Calculated properties

We ran r2SCAN molecular dynamics on one impact of a neutral 50 eV Ar atom on F-bearing amorphous SiO2, rearranged (incident at 30° from the normal, on a line that passes 1.22 Å from F at the top and 0.88 Å from O 3.1 Å below the top, slab at 0 K, depths below the host's highest atom, negative above it) (remark: one trajectory, not a mean; a learned potential made the glass) and found that its net potential-energy increase ΔEp after 199 fs is 19.33 eV, its net potential-energy increase ΔEp after 240.5 fs is 16.41 eV and its net potential-energy increase ΔEp after 322.9 fs is 13.86 eV.
When the reaction HBr(g) → Br(surface) + 1/2 H2(g) on Br/ZrN(100) with 2.4 Br atoms nm⁻² adsorbed on the originally clean surface (A = 0.84 nm² per surface cell) is calculated with r2SCAN+rVV10 (remark: not checked against measurements), the mean reaction energy between zero coverage and this coverage is -2.59 eV.
We ran DFT (LDA) on a (101) superlattice of rutile TiO2 and ZrO2 (3 and 1 cation planes in turn, stress-free, space group P21/c, the ideal rutile cell's axes) (remark: the same calculation in r2SCAN+rVV10 missed its lab check; the rutile cell can't hold a distortion that may lower it; undoped rutile TiO2 comes out much too soft) and found that its soft-mode frequency (E ∥ a) is 88 cm-1, its wavenumber of the soft transverse optical phonon polarised along b is 89 cm-1, its frequency of the soft mode polarized along c is 63 cm-1, its soft-mode fraction of the ionic dielectric constant along a is 0.21, its soft-mode fraction of the ionic dielectric constant along b is 0.64 and its fractional soft-mode contribution to ε_ion along c is 0.40.
When a lone Pt atom adsorbed on W(110) with both in-plane lattice constants expanded by 3% is calculated with r2SCAN+rVV10 (remark: not checked against measurements), the activation energy for adatom hopping along the easiest direction is 0.588 eV.
When solid Fe(C11H16BO2)(C5H5) (C11H16BO2 has SMILES CC1(C)OB([c-]2cccc2)OC1(C)C) (molecular solid crystallizing in P21/c, primitive cell containing 4 formula units) is calculated with r2SCAN+rVV10//rev-vdW-DF2 (remark: the same calculation in rev-vdW-DF2 missed its lab check on differences between like compounds), the electronic sublimation energy (no vibrational corrections) is 128.0 kJ mol⁻¹ and the Δ_subH at 298 K (approximated by static Δ_subE − 2RT) is 123.1 kJ mol⁻¹.
We ran DFT-r2SCAN on O in an interstitial site at the N-terminated wurtzite-AlN(000-1)/Al3Sc(111) coincidence interface (Γ = 1/1.16 atoms/nm², 4:13 interface supercell, twisted by 13.9°, AlN lattice strained 3.2% and 3.2%) (remark: not checked against measurements; an idealized interface, with no sites tried inside the AlN) and found that its energy of the solute at its most stable segregation site minus that at an interstitial site in bulk Al3Sc is -1.88 eV.
When Ti on Al's site next to Zr on Al's site in wurtzite AlN [P63mc] (charge -1, spin 1/2, about Cs symmetry, nucleus: Zr with 5 N at 2.09 to 2.59 Å, part of the defect and with the most spin) is calculated with PBEsol on HSE06 geometries (remark: hardly checked against measurements for such a metal; the ground state is unsure; much of the isotropic part may be the PAW potential's error; the isotropic part is numerically unsure by about 3 MHz; the orbital term is left out, and may be large; the isotropic part lacks core polarization), the isotropic component of the ⁹¹Zr hyperfine tensor is 13.4 MHz.
We ran r2SCAN+rVV10 on the reaction H2S(g) → SH* + H* (dissociative adsorption; SH goes to the Ga atom and H to the P atom) at the two atoms of one dimer (bare Ga and bare P) on clean mixed-dimer 2×4 reconstruction of GaP(001) (lateral cell size 2.36 nm²) and found that its ΔE_ZPE for the forward barrier from the adsorbed state is -0.10 eV, its ZPE correction to the TS energy (relative to separated reactants) is -0.03 eV, its ZPE contribution to the adsorption energy of the intact reactant is 0.07 eV and its zero-point correction to the overall reaction energy from separated reactants to product is 0.05 eV.
We ran DFT-PBEsol on perovskite-phase BaTiO3 with Nd occupying 4 of the Ba sites and Al occupying 4 of the Ti sites in 8 formula units (single quasirandom supercell relaxed to zero stress, Cc, pseudocubic axes ordered a ≤ b ≤ c) (remark: the same calculation in r2SCAN+rVV10 missed its lab check) and found that its soft-mode frequency (E ∥ a) is 84 cm-1, its wavenumber of the soft transverse optical phonon polarised along b is 84 cm-1, its frequency of the soft mode polarized along c is 84 cm-1, its soft-mode fraction of the ionic dielectric constant along a is 0.10, its soft-mode fraction of the ionic dielectric constant along b is 0.10 and its fractional soft-mode contribution to ε_ion along c is 0.12.
When gaseous Ga(OH)(Me-amd)2 (name: bis(N,N'-dimethylacetamidinato)(hydroxo)gallium) is calculated with G0W0@ωB97X-D3(BJ)//ωB97X-D3(BJ) (remark: not checked against measurements), the BE of occupied level 14 (levels counted from the highest, degeneracies grouped) is 14.6 eV, the BE of occupied level 15 (levels counted from the highest, degeneracies grouped) is 14.7 eV, the BE of occupied level 16 (levels counted from the highest, degeneracies grouped) is 15.5 eV, the BE of occupied level 17 (levels counted from the highest, degeneracies grouped) is 16.1 eV, the BE of occupied level 18 (levels counted from the highest, degeneracies grouped) is 16.4 eV and the BE of occupied level 19 (levels counted from the highest, degeneracies grouped) is 17.1 eV.
When the protolysis reaction HfCl4(g) + (CH3)2NNH2(g) → Hf(CH3N(CH3)NH)Cl3(g) + HCl(g) is calculated with transition-state theory with Eckart tunneling on PBE0-D3(BJ)//ωB97X-D3(BJ) (remark: the same calculation in ωB97M-V missed its lab check on rates), the base-10 logarithm of the limiting high-pressure rate constant k∞ in cm³ molecule⁻¹ s⁻¹ at 100 °C is -16.6, the base-10 logarithm of the limiting high-pressure rate constant k∞ in cm³ molecule⁻¹ s⁻¹ at 200 °C is -16.3, the base-10 logarithm of the limiting high-pressure rate constant k∞ in cm³ molecule⁻¹ s⁻¹ at 300 °C is -16.0 and the base-10 logarithm of the limiting high-pressure rate constant k∞ in cm³ molecule⁻¹ s⁻¹ at 400 °C is -15.7.
When HCHO* → CH2* + O* on Al/Cu-terminated θ-CuAl2(101) is calculated with harmonic transition-state theory on rev-vdW-DF2 (remark: this method missed its lab check on barriers), the log10 k_fwd (s⁻¹) at 200 °C is 7.4, the log10 k_fwd (s⁻¹) at 300 °C is 8.4, the log10 k_fwd (s⁻¹) at 400 °C is 9.1, the log10 of the reverse rate constant in s⁻¹ at 300 °C, per site at unit coverages is -3.8 and the reactive sticking coefficient at 300 °C (log10) is 0.0.
When a knocked-on sulfur atom in WS2 (2H stacking, PKA with 3 bonded W, 150-atom cell, 0 K, lattice from r2SCAN+rVV10, launched along [-0.11 -0.89 1 -0.55] (104° from a bonded neighbour), path 1.1 Å from the S atom 4.7 Å in front, one trajectory with 15.7 eV recoil energy) is calculated with r2SCAN molecular dynamics, the ΔE_pot at 3.49 fs (relative to the pristine crystal) is 0.66 eV, the ΔE_pot at 5.87 fs (relative to the pristine crystal) is 1.56 eV, the ΔE_pot at 8.33 fs (relative to the pristine crystal) is 2.60 eV, the ΔE_pot at 12.22 fs (relative to the pristine crystal) is 4.23 eV, the ΔE_pot at 17.84 fs (relative to the pristine crystal) is 6.18 eV and the ΔE_pot at 27.2 fs (relative to the pristine crystal) is 7.77 eV.
When Fe(Si) in IrSi [Pnma, no. 62] (chemical-potential range limited by precipitation of the pure elements or by vacancies forming spontaneously, without other compounds as competing phases) is calculated with RPBE on r2SCAN geometries (remark: not checked against measurements), the heat of solution of bulk iron at the Ir-rich limit is 1.04 eV and the heat of solution of bulk iron at the Si-rich limit is 2.37 eV.
When GaSb (F-43m) with S on 6.25% of the Sb sites (1.1×10²¹ cm⁻³) (periodic array of neutral dopants, at the undoped r2SCAN+rVV10 lattice, no spin-orbit coupling) is calculated with DFT-r2SCAN (remark: the same calculation in HSE06 missed its lab check), the computed Δ(EC − EV) on doping for the host-like band edges is -0.314 eV.
When one impact of a neutral 25 eV Ar atom on bare Si(100)-p(2×2) surface with asymmetric dimers (incident at 75° from the normal, on a line that passes 1.56 Å from Si at the top and 1.55 Å from Si 0.7 Å below the top, slab at 0 K) is calculated with r2SCAN molecular dynamics (remark: not checked against measurements; one trajectory, not a mean), the kinetic energy of the scattered Ar is 20.07 eV, the E_out/Ein for reflected Ar is 80.3 %, the polar exit angle θf of scattered Ar, measured from the normal is 74 degrees and the angle through which the reflected Ar projectile is deflected from its original direction is 33 degrees.
We ran r2SCAN+rVV10 on single Y atom on Se-deficient freestanding monolayer 1T-HfSe2, with a closest pair of Se atoms removed from the top and bottom surfaces (at the highest point of the minimum-energy path through the sheet) (remark: the spin state depends on the k-mesh) and found that its Hirshfeld magnetic moment of Y is 0.28 μB and its M_tot is 1 μB.
When the V_Mo–F complex in MoP [P-6m2, no. 187] (F coordinated by 2 Mo and 4 P, vacancy formation energy included, F referenced to F2 gas and removed Mo to elemental Mo) is calculated with r2SCAN+rVV10 on rescaled r2SCAN geometries (remark: not checked against measurements), the energy of solution ΔE_sol (ZPE not included) is 0.94 eV and the solution energy with zero-point vibrational energy (ZPVE) evaluated at the r2SCAN level is 0.97 eV.
When an In atom (with a share of the trapped electrons; neighbours O at 2.14, 2.17, 2.21 and 2.39 Å; H at 2.30 Å; nearest metal Zn at 2.88 Å; 1.89 Å from the defect) at an O vacancy with one H 2.6 Å away (charge -1; as H on metal; the missing O was bonded to 2 In and 2 Zn; the metals nearest to the vacant site are Zn at 1.6 Å, In at 1.9 Å, In at 2.1 Å, Zn at 2.5 Å and Zn at 3.5 Å) in amorphous In-Ga-Zn-O (In:Ga:Zn = 2:1:1) is calculated with LAK on r2SCAN geometries (remark: such values missed their lab check, which had only other elements; a learned potential made the glass; metals trap two of the electrons, and in HSE06 such forms are almost never as stable as charge +1), the QCC C_Q for In-115 is 234 MHz and the EFG tensor asymmetry is 0.44.
When an N atom (in C4H13N2Si; bonded to 2 C and Si) of the adsorbed product of the step O-H* + SiH(NMe2)3 → O-SiH(NMe2)2* + HNMe2 on hydroxylated m-ZrO2(-111) at a bridging OH coverage of 4.5 nm⁻² (adsorbate coverage of 0.75 per nm²) is calculated with r2SCAN+rVV10 (remark: the product may have lower forms), the internuclear distance of the nitrogen-carbon bond is 1.45 Å, the internuclear distance of the nitrogen-silicon bond is 1.71 Å and the height above the topmost non-hydrogen atom of the adsorbate-free surface is 2.6 Å.
We ran ωB97M-V//ωB97X-D3(BJ) on the reactant complex of the gas-phase abstraction Rh(MeCp)(chd) + Cl → Rh(cyclo[C(CH2)CHCHCHCH])(chd) + HCl (doublet; chd: 1,3-cyclohexadiene) (remark: not checked against measurements) and found that its ΔH_298 with respect to the isolated reactants is -195.5 kJ mol⁻¹.
We ran DFT-r2SCAN on the 12 O atoms (those within 4 Å of the defect) at an O vacancy holding one H (charge -1; as H on metal; the missing O was bonded to 1 In, 1 Ga and 1 Zn; nearest metals Ga at 1.7 Å, In at 2.0 Å, Zn at 2.2 Å, Ga at 3.2 Å and Ga at 3.7 Å) in amorphous In-Ga-Zn oxide (In:Ga:Zn = 1:4:1) (remark: not checked against measurements; a learned potential made the glass; metals trap two of the electrons, and in HSE06 such forms are almost never as stable as charge +1; without the cell's charged background, about 0.2 eV higher per unit of positive charge) and found that its mean O 1s ΔBE (initial state, same atoms, defective minus defect-free) is 0.06 eV.
We ran HSE06 on r2SCAN geometries on an O atom (bonded to 2 Ga and 1 Zn at 1.83 to 2.01 Å) in Ga-Zn-O in the amorphous phase (Ga:Zn at. ratio 1:5) (no defects, quench #3) (remark: such values missed their lab check; a learned potential made the glass) and found that its nuclear quadrupole coupling constant C_Q of ¹⁷O is 5.34 MHz.
We ran DD-PBE0 on HSE06 geometries on a nearest-neighbor Y(Hf)–Al(Hf) pair in monoclinic HfO2 (charge -1, spin 1/2, about C1 symmetry, nucleus: Hf with 7 O at 2.02 to 2.31 Å, 2.14 Å from the atom with the most spin) (remark: this charge is never the stable one; the isotropic part lacks core polarization) and found that its isotropic hyperfine coupling constant of ¹⁷⁷Hf is -22.6 MHz and its axial part (A∥ − A_iso)/2 of the ¹⁷⁷Hf hyperfine tensor is 0.88 MHz.